Crystal & Space group & Case & Theory & Remark & Substitutional energy [eV] \\
\hline
rock-salt zirconium mononitride & Fm$\bar{3}$m & F substitutional on N, 1 out of 16 & SevenNet-0 (machine-learned potential) & - & 0.07 \\
SnGe & Cm & Sb substituting for Ge (site 1 of 5), 1 in 15 & DFT-PBEsol & - & 0.27 \\
CaPd$_2$Si$_2$ & I4/mmm & Ge substitutional on Si, 1 out of 10 & DFT-PBE & doubtful: it includes the strain energy of another functional's geometry & 0.27 \\
ordered WS$_{1.5}$Se$_{0.5}$ & P$\bar{3}$m1 & As substitutional on Se, 1 out of 6 & optB86b-vdW & doubtful: it includes the strain energy of another functional's geometry & 1.52 \\
SnGeBi4Te8 & P-1 & P substituting for Te (site 2 of 4), 1 in 16 & vdW-DF-C09 & doubtful: it includes the strain energy of another functional's geometry & 1.13 \\
Sc2InN3 & Immm & C substituting for N (site 1 of 2), 1 in 15 & MACE-MPA-0 (machine-learned potential) & - & 2.91 \\
CdHg4Se4Te & Imm2 & Zn substituting for Hg (site 4 of 4), 1 in 12 & DFT-r2SCAN & doubtful: it includes the strain energy of another functional's geometry & -1.06 \\
SnGe$_{11}$ & P3m1 & Bi substitutional on Ge (site 10 of 11), 1 out of 44 & DFT-PBE & doubtful & 0.65 \\
ordered Ta$_{0.5}$Nb$_{0.5}$Al$_3$ & C2/m & Zn substitutional on Al (next to 8 Al, 2 Nb and 2 Ta), 1 out of 18 & PET-OMAD-S (machine-learned potential) & - & 0.24 \\
Ti$_5$C$_2$N$_3$ & C2/m & O substitutional on C, 1 out of 6 & r2SCAN+D3(BJ)-ATM & - & -3.62 \\
Sn2Ge3Si3 & P1 & Sb substituting for Ge (site 2 of 6), 1 in 12 & DFT-PBEsol & - & 0.62 \\
ordered Zn$_{0.5}$Cd$_{0.5}$O & P$\bar{4}$m2 & Al substitutional on Cd, 1 out of 8 & PET-OMat-S (machine-learned potential) & - & -4.24 \\
gallium(III) arsenide & P$\bar{3}$m1 & Si substitutional on Ga, 1 out of 18 & DFT-PBE & - & 0.32 \\
LiFeP & P4/nmm & Mo substitutional on Fe, 1 out of 8 & revTPSS & doubtful: it includes the strain energy of another functional's geometry & 0.95 \\
germanium(IV) nitride & I$\bar{4}$3d & Si substitutional on N, 1 out of 16 & optB88-vdW & doubtful: it includes the strain energy of another functional's geometry & 3.04 \\
ordered Cd$_{0.5}$Zn$_{0.5}$Te & R3m & Ga substitutional on Cd, 1 out of 7 & r2SCAN+D3(BJ)-ATM & doubtful & 1.10 \\
gallium-I & - & Mg at a substitutional site, 1 out of 32 & DFT-PBE & doubtful & 0.07 \\
tungsten semicarbide & P$\bar{3}$1m & P substitutional on C (site 2 of 2), 1 out of 9 & PET-OMAD-S (machine-learned potential) & - & 1.86 \\
LaBiAl$_2$O$_6$ & R32 & Mg substitutional on Bi, 1 out of 4 & MACE-MPA-0 (machine-learned potential) & - & -2.55 \\
YScInN$_3$ & Imm2 & Sn substitutional on In, 1 out of 9 & vdW-DF-C09 & doubtful: it includes the strain energy of another functional's geometry & 0.86 \\
CdZn3O4 & P3m1 & P substituting for O (site 2 of 4), 1 in 16 & PBE+D3(BJ) & doubtful: it includes the strain energy of another functional's geometry & 4.34 \\
1T-tin(IV) selenide & - & Cl substitutional on Se, 1 out of 18 & r2SCAN+D3(BJ) & doubtful & -0.78 \\
ordered Hf$_{0.5}$Ti$_{0.5}$N & P4/mmm & Ta substitutional on Hf, 1 out of 8 & PET-OMat-S (machine-learned potential) & - & 1.46 \\
ZrTi2N3 & P-3m1 & Bi substituting for Zr, 1 in 4 & DFT-PBEsol & - & 7.89 \\